Computed values

At the transition-state theory with Eckart tunneling on PW6B95-D3(BJ)//ωB97X-D3(BJ) level, the gas-phase reaction CoCp(CO)2 + SiCl(OSiH3)3 → CoCl(CO)2 + Si(OSiH3)3(cyclo[CHCHCHCHCH]) (second reactant: a molecular model of a chloride; surface modeled: silica) (remark: not checked against measurements; needs a change of spin, so may be far slower) shows a log10 of the rate constant in cm³ molecule⁻¹ s⁻¹ (100 °C, triplet path, high-pressure limit) of -34.4, a log10 of the rate constant in cm³ molecule⁻¹ s⁻¹ (200 °C, triplet path, high-pressure limit) of -30.6, a log10 of the rate constant in cm³ molecule⁻¹ s⁻¹ (300 °C, triplet path, high-pressure limit) of -28.1 and a log10 of the rate constant in cm³ molecule⁻¹ s⁻¹ (400 °C, triplet path, high-pressure limit) of -26.2. According to transition-state theory with Eckart tunneling on ωB97M-V//ωB97X-D3(BJ), the gas-phase reaction Si(CH3)3(N(CH3)2) + Si(CH3)(OSiH3)3 → Si(CH3)4 + Si(OSiH3)3(N(CH3)2) (second reactant: a molecular model of a methyl; surface modeled: a low-k organosilicate) (remark: not checked against measurements) has a log10 of the rate constant in cm³ molecule⁻¹ s⁻¹ (100 °C, high-pressure limit) of -49.5, a log10 of the rate constant in cm³ molecule⁻¹ s⁻¹ (200 °C, high-pressure limit) of -42.9, a log10 of the rate constant in cm³ molecule⁻¹ s⁻¹ (300 °C, high-pressure limit) of -38.6 and a log10 of the rate constant in cm³ molecule⁻¹ s⁻¹ (400 °C, high-pressure limit) of -35.5. At the transition-state theory with Eckart tunneling on ωB97M-V//ωB97X-D3(BJ) level, the vapor-phase ligand metathesis of WCl5 with SiH2Cl2 giving WHCl4 and SiHCl3 (remark: not checked against measurements; strong spin-orbit coupling is left out) shows a log10 of the rate constant in cm³ molecule⁻¹ s⁻¹ (100 °C, high-pressure limit) of -23.2, a log10 of the rate constant in cm³ molecule⁻¹ s⁻¹ (200 °C, high-pressure limit) of -21.5, a log10 of the rate constant in cm³ molecule⁻¹ s⁻¹ (300 °C, high-pressure limit) of -20.4 and a log10 of the rate constant in cm³ molecule⁻¹ s⁻¹ (400 °C, high-pressure limit) of -19.5. According to transition-state theory with Eckart tunneling on r2SCAN-D4//ωB97X-D3(BJ), the gas-phase protolysis Rh(acac)(cod) + HCOOH → Rh(HCOO)(cod) + Hacac (Hacac: acetylacetone (enol), acac: acetylacetonate, cod: 1,5-cyclooctadiene) (remark: the same calculation in ωB97M-V missed its lab check on rates; overstated, as the saddle lies below the reactants) has a log10 of the rate constant in cm³ molecule⁻¹ s⁻¹ (100 °C, high-pressure limit) of -14.1, a log10 of the rate constant in cm³ molecule⁻¹ s⁻¹ (200 °C, high-pressure limit) of -13.2, a log10 of the rate constant in cm³ molecule⁻¹ s⁻¹ (300 °C, high-pressure limit) of -13.3 and a log10 of the rate constant in cm³ molecule⁻¹ s⁻¹ (400 °C, high-pressure limit) of -13.5. According to transition-state theory with Eckart tunneling on r2SCAN-D4//ωB97X-D3(BJ), the vapor-phase ligand metathesis of Rh(CH2CHCH2)3 with AlI3 giving Rh(CH2CHCH2)2I and Al(CH2CHCH2)I2 (remark: not checked against measurements; overstated, as the saddle lies below the reactants) has a log10 of the rate constant in cm³ molecule⁻¹ s⁻¹ (100 °C, high-pressure limit) of -14.5, a log10 of the rate constant in cm³ molecule⁻¹ s⁻¹ (200 °C, high-pressure limit) of -13.7, a log10 of the rate constant in cm³ molecule⁻¹ s⁻¹ (300 °C, high-pressure limit) of -14.1 and a log10 of the rate constant in cm³ molecule⁻¹ s⁻¹ (400 °C, high-pressure limit) of -14.5. At the transition-state theory with Eckart tunneling on PBE0-D3(BJ)//ωB97X-D3(BJ) level, the vapor-phase abstraction reaction of MoOCl3 with hydrogen atoms producing MoOCl2 and HCl (remark: not checked against measurements) shows a log10 of the rate constant in cm³ molecule⁻¹ s⁻¹ (100 °C, high-pressure limit) of -11.8, a log10 of the rate constant in cm³ molecule⁻¹ s⁻¹ (200 °C, high-pressure limit) of -11.6, a log10 of the rate constant in cm³ molecule⁻¹ s⁻¹ (300 °C, high-pressure limit) of -11.3 and a log10 of the rate constant in cm³ molecule⁻¹ s⁻¹ (400 °C, high-pressure limit) of -11.2. At the transition-state theory with Eckart tunneling on r2SCAN-D4//ωB97X-D3(BJ) level, the gas-phase abstraction WH2Cp2 + Cl → WHCp2 + HCl (remark: not checked against measurements; in ωB97M-V at 300 °C it's limited by collisions, so only an upper bound; overstated, as the saddle lies below the reactants; strong spin-orbit coupling is left out) shows a log10 of the rate constant in cm³ molecule⁻¹ s⁻¹ (100 °C, high-pressure limit) of -9.4, a log10 of the rate constant in cm³ molecule⁻¹ s⁻¹ (200 °C, high-pressure limit) of -9.4, a log10 of the rate constant in cm³ molecule⁻¹ s⁻¹ (300 °C, high-pressure limit) of -9.3 and a log10 of the rate constant in cm³ molecule⁻¹ s⁻¹ (400 °C, high-pressure limit) of -9.3. According to transition-state theory with Eckart tunneling on r2SCAN-D4//ωB97X-D3(BJ) (ωB97X-V for some structures), the gas-phase abstraction Ni(tmeda)Cl2 + SiH3 → Ni(tmeda)Cl + SiH3Cl (tmeda: tetramethylethylenediamine) (remark: not checked against measurements; in ωB97M-V at 300 °C it's limited by collisions, so only an upper bound; overstated, as the saddle lies below the reactants) has a log10 of the rate constant in cm³ molecule⁻¹ s⁻¹ (100 °C, high-pressure limit) of -9.4, a log10 of the rate constant in cm³ molecule⁻¹ s⁻¹ (200 °C, high-pressure limit) of -9.3, a log10 of the rate constant in cm³ molecule⁻¹ s⁻¹ (300 °C, high-pressure limit) of -9.3 and a log10 of the rate constant in cm³ molecule⁻¹ s⁻¹ (400 °C, high-pressure limit) of -9.3.